When FeCo2Pt6Ni3 (C2/m) is calculated with PBEsol, the energy relative to the composition-weighted average of FePt2Ni and CoPt2Ni in their P4/mmm forms is 3.671 meV atom⁻¹, the polycrystalline Poisson's ratio ν (Hill average) is 0.304, the speed of sound (longitudinal, polycrystalline) is 4.964 km/s, the speed of sound (shear waves, polycrystal) is 2.633 km/s and the θ_D from elastic constants is 372.4 K.